Calculated properties

We ran r²SCAN ΔSCF on r²SCAN+rVV10 geometries on an O atom (bonded to H and C; accepting an H bond from O, donating an H bond to O) of intact adsorbed tBuCOOH on dried amorphous SiO2, with strained, exposed Si and 1.4 free OH per nm² (coverage 0.69 per nm²) (remark: not checked against measurements; one small patch, and a learned potential made the glass; the surface is metastable, as it has a lower form; at best metastable, as a reacted form is lower) and found that its core-level O 1s binding-energy shift (relative to O bonded to H and C in gaseous tBuCOOH) is 0.14 eV, its initial-state part of the O 1s shift (relative to O bonded to H and C in gaseous tBuCOOH) is 1.50 eV and its final-state (screening) part of the O 1s shift (relative to O bonded to H and C in gaseous tBuCOOH) is -1.36 eV.

We ran LAK + Landauer transport on the N-decorated Σ3(112)/[1-10] STGB in fcc-Rh (at interstitial sites, 2.83 atoms nm⁻² of solute) (remark: the same calculation in r2SCAN missed its lab check on pure metals' clean boundaries; the solute changed the boundary's structure; the functionals differ widely on the added resistance; may not be converged) and found that its segregation-induced change in GB specific resistance is 0.047 fΩ m², its specific resistance (resistance × area) is 0.394 fΩ m², its average reflection probability R is 47.9 % and its Landauer conductance per unit area is 1.215 ×10¹⁵ S/m².

We ran binary-encounter-Bethe (BEB) theory on Hartree-Fock orbitals with an ωB97M-V threshold on gaseous P(NMe2) (name: (dimethylamido)phosphorus) (remark: not checked against measurements) and found that its electron-impact ionization rate constant (Maxwellian EEDF, T$_e$ = 2 eV) is 1.2e-15 m³/s, its electron-impact ionization rate constant (Maxwellian EEDF, T$_e$ = 3 eV) is 5.7e-15 m³/s, its electron-impact ionization rate constant (Maxwellian EEDF, T$_e$ = 5 eV) is 2.4e-14 m³/s and its electron-impact ionization rate constant (Maxwellian EEDF, T$_e$ = 10 eV) is 9.7e-14 m³/s.

We ran rev-vdW-DF2 on an adlayer of CH$_3$O on Si-terminated TiSi$_2$(111) in the C54 phase (in-plane cell area 1.36 nm²) (remark: not checked against measurements) and found that its mean energy of formation per adspecies at a surface density of 0.7 nm⁻², relative to CH$_4$(g), H$_2$O(g) and H$_2$(g) is 0.12 eV.

When the Co + Cs system (two neutral atoms in free space) (lowest electronic state found, interaction energy divided by the bare nuclear Coulomb repulsion) is calculated with scalar-relativistic r²SCAN (remark: not checked against measurements; r2SCAN's free Co atom has a configuration that isn't the lowest in CCSD(T)), the screening function at an interatomic distance of 1.6 Å is 0.000656, the screening function at an interatomic distance of 1.8 Å is 0.000258, the screening function at an interatomic distance of 2 Å is 5.5e-05, the screening function at an interatomic distance of 2.2 Å is -3.27e-05 and the screening function at an interatomic distance of 2.4 Å is -9.39e-05.

When the shifted antiphase boundary on (110) in CdS [F-43m] (after sliding sideways from the ideal structure, repeated every 30 Å) is calculated with DFT (r2SCAN) (remark: not checked against measurements), the calculated energy gap E$_g$ of the pristine crystal (no fault) is 1.550 eV.

When a free-standing (-111) film of 5 cation layers cut from monoclinic (P21/c) ZrO2 (with 1 H2O taken up on each face per 44 Å² cell) is calculated with r²SCAN+rVV10 (remark: not checked against measurements), the mean Bader charge of the cations in cation layer 1, counted inward from the surface and averaged over the two faces is 2.66 e, the mean Bader charge of the cations in cation layer 2, counted inward from the surface and averaged over the two faces is 2.68 e and the mean Bader charge of the cations in cation layer 3, counted inward from the surface and averaged over the two faces is 2.67 e.

When a surface Ga atom (bonded to 3 O, and to N of the adsorbate; 1.8 Å below the adsorbate-free surface's top heavy atom; one of 2 alike) beside the adsorbed product of the step Ta(NMe2)5 → Ta(NMe2)4* + NMe2* on pristine am-InGaZnO$_4$ surface (surface coverage 0.86 nm⁻²) is calculated with r²SCAN on r²SCAN+rVV10 geometries (remark: one small patch, and a learned potential made the glass; the product may have lower forms), the Bader effective charge of gallium in the ground state is 1.83 e, the Ga Bader charge (core-hole state, incl. hole charge) is 2.18 e and the initial-state ΔBE(Ga 2p3/2) range across like atoms (max − min) is 0.29 eV.

We ran r²SCAN ΔSCF on an In atom (with a share of the trapped electrons; neighbours O at 2.09, 2.12 and 2.24 Å; nearest metal In at 2.98 Å; 1.62 Å from the defect) at an O vacancy (charge 0; the missing O was bonded to 2 In, 1 Ga and 1 Zn; nearest metals In at 1.6 Å, In at 2.0 Å, Zn at 2.5 Å, Ga at 2.8 Å and Zn at 3.6 Å) in amorphous In-Ga-Zn oxide (In:Ga:Zn = 5:1:3) (remark: not checked against measurements; a learned potential made the glass) and found that its core-electron binding energy shift ΔCEBE of In 3d from the In mean in the defect-free film is -0.56 eV.

We ran ωB97M-V//r²SCAN+rVV10 on Cl2 adsorbed on bare GaN(10-10) (coverage 1.01 per nm², intact) (remark: not checked against measurements; at best metastable, as a reacted form is lower in r2SCAN+rVV10) and found that its ΔE$_{ads}$ (negative means binding) is -0.34 eV.

We ran rev-vdW-DF2//r²SCAN+rVV10 on the reaction Si-H* + SiMe3(NMe2) → Si-NMe2* + SiHMe3 (SiMe3(NMe2) = (dimethylamino)trimethylsilane) on Si(100) (2×1) reconstructed surface with every dimer atom capped by one H (A = 1.18 nm² per cell) (remark: not checked against measurements) and found that its ΔE$_{rxn}$ (separated reactants → adsorbed products) is -0.32 eV, its ΔE$_{rxn}$ (separated reactants → separated products) is -0.07 eV and its energy cost of desorbing the volatile by-product is 0.25 eV.

When Al on Si's site in HfSiO4 [I41/amd] (net spin 1 μB at charge 0 and 0 μB at charge -1) is calculated with DFT (r2SCAN) (remark: the same atoms are lower as another defect; such energies were too low in their lab check), the photon energy of vertical emission on electron capture at charge 0, if radiative is 5.40 eV and the vertical optical ionization energy, hole to the valence band, initial charge state 0 is 0.59 eV.

We ran transition-state theory on r²SCAN+rVV10 on the reaction C6H6N* + H2 → aniline + H* at a full inhibitor layer of aniline (bound by aniline → C6H6N* + ½ H2; 4.5 per nm²) on TiN(100) (clean surface) (cell footprint 1.78 nm², gas pressure set to 10 Pa) (remark: this method missed its lab check on layers' densities and losses) and found that its Arrhenius activation energy of the reaction from the adsorbed state at 250 °C is 0.44 eV, its log10 A (s⁻¹), reaction from the adsorbed state, 250 °C is 11.8, its log10 of the forward rate constant from the adsorbed state (s⁻¹) at 250 °C is 7.5, its log10 of the backward rate constant (s⁻¹) at 250 °C is 11.4, its k$_B$ T² d ln k$_{des}$/dT for the gaseous product at 250 °C is 1.59 eV and its log₁₀ of the Arrhenius prefactor for desorption of the gaseous reaction product, in s⁻¹, at 250 °C is 18.6.

When erbium-doped AlN, rocksalt phase, doping level 16.7% of cation sites (fully relaxed, single Al$_{40}$Er$_8$N$_{48}$ SQS) is calculated with DFT (r2SCAN) (remark: the same calculation in r2SCAN+rVV10 missed its lab check), the total energy relative to the wurtzite structure is 401.0 meV per formula unit.

When CH$_3$CH$_2$CHC adsorbed on the Si-terminated NbSi$_2$(10-12) surface is calculated with rev-vdW-DF2, the shortest C-Si distance (adsorbate C, surface Si) is 1.81 Å, the shortest C-Nb distance (adsorbate C, surface Nb) is 2.23 Å and the r$_{max}$(C–C), adsorbate-internal bonds is 1.52 Å.

When the gas-phase dissociative ionization e⁻ + GaCl2(OPh) → GaCl2 + OPh⁺ + 2 e⁻ is calculated with PBE0-D3(BJ)//ωB97X-D3(BJ) (remark: not checked against measurements), the minimum energy thermochemically required for the reaction at 0 K is 11.46 eV.